First-principles data

- LuScVFe3 (R3m): r2SCAN meta-GGA bulk modulus 96 GPa